DFT results

Formula; Space group; Case; Theory; Remark; Result
Bi2MnO4; P42/mbc; -; r2SCAN+U; -; "mass density 7.46 g/cm³; energy above the convex hull of competing phases 24 meV atom⁻¹"
Ag2CuSbS4; I-42m; temperature: 300; HSE; -; κL along c at 300 K (HSE06, phonon BTE) 0.96 W/m·K
Ge1 Li2 Se3; Imm2, No. 44; -; r2SCAN+rVV10; -; ΔEf -0.9 eV atom⁻¹
calcium nickel cobalt oxide (CaNiCo2O6); Cm, No. 8; -; r²SCAN; -; ΔEf -1.7 eV atom⁻¹
hafnium beryllium boride (Hf2BeB); Amm2, No. 38; -; r²SCAN; -; "mass density 11.08 g/cm³; energy above the convex hull of competing phases 39 meV atom⁻¹; crystal binding energy relative to isolated atoms 6.14 eV atom⁻¹; DOS at the Fermi level 0.51 per eV per atom"
cerium beryllium aluminum oxide (Ce3Be3Al2O12); Ia-3d, No. 230; -; r²SCAN; the crystal is unstable; energy liberated by reaction with solid H2O 2.43 eV per molecule
Cu2MgO4; P2/m; -; r2SCAN+U; -; bulk modulus 54 GPa
Na-Al-Sn compound NaAlSn5; Cmc21, No. 36; -; r2SCAN+rVV10; -; "mass density 5.00 g/cm³; energy above the convex hull of competing phases 30 meV atom⁻¹; crystal binding energy relative to isolated atoms 3.23 eV atom⁻¹; DOS at the Fermi level 0.03 per eV per atom"